Computed values

## In2Sb2SeTe5 in No. 8
PBE+D3 results
remark: doubtful
density of states within about 0.4 eV of the Fermi energy: 0.266 states/eV per atom

## InGaSeTe in P3m1, sheet, 3 layers
LDA results
cleaving energy: 0.3 J m-2

## YScInN3 in No. 107
PBE results
remark: doubtful
average electronic part of the relative permittivity: 10.64
long-wavelength refractive index n∞ averaged over polarisation directions: 3.262

## Cs2PdHgI6 in No. 139, neutral Hg-site vacancy, relative to the pure elements, supercell of 40 atoms
r²SCAN results
remark: doubtful: it includes the strain energy of another functional's geometry
formation enthalpy: 1.7 eV

## Ga5AlAs4Sb2 in No. 1, neutral As-site vacancy (site 2 of 4), relative to the pure elements, supercell of 24 atoms
PBEsol results
formation enthalpy: 2.4 eV

## thortveitite-type Cd2As2O7 in C2/m, (110) surface, 5.6 Å film
HSE06@PBE results
ionization potential: 8.8 eV

## LaRu3Si2 in No. 191
SCAN results
remark: doubtful: the average over energy may be far from the value at the Fermi level itself, and can even change the other way
density of states within about 0.4 eV of the Fermi energy: 0.791 states/eV per atom

## In3Ga2As5 (100) in No. 119, slab thickness = 8.5 Å
PBE results
ionization potential: 4.9 eV

## gamma′-Cu3Al (100), slab thickness = 4.2 Å
PBE results
density of states within about 0.2 eV of the Fermi energy: 0.410 states/eV per atom

## TiCuAl in No. 156, neutral Cu on the Ti site, 27-atom simulation cell
PBE results
calculated HOMO-LUMO gap: 0.000 eV

## NbSnS2Se2 in No. 10, ultrathin sheet, thickness of 2 layers
PBE+D3(BJ) results
E_vac − EF: 5.5 eV

## In4GaBi5 (100) in No. 119, slab thickness = 7.2 Å
PBE results
average nearest-neighbor distance ⟨dNN⟩: 2.913 Å
slab thickness between the outermost nuclei: 5.398 Å
separation of the closest pair of atoms: 2.788 Å

## Ti5Ge3 in No. 193
PBEsol results
lattice parameter a: 7.500 Å
unit-cell parameter c: 5.151 Å
experiment: a = 7.552, c = 5.234 Å (Mn5Si3 type (D8_8), X-ray diffraction)

## PbBi (110) in No. 123, slab thickness = 10.0 Å
r²SCAN results
surface energy σ: 0.3 J m-2

## HfTa2C3 (001) in No. 139, slab thickness = 6.7 Å
PBEsol results
E_vac − EF: 3.6 eV

## Mg2CdZnO4 in No. 123, substitutional N impurity at the O site (next to 2 Cd and 4 Mg), sublattice concentration 1/16
r²SCAN+D3(BJ)-ATM results
remark: doubtful: the moment doesn't fit the electron count, so bands are partly filled on this k-mesh
calculated width of the largest electronic gap close to EF: 0.244 eV
calculated HOMO-LUMO gap: 0.000 eV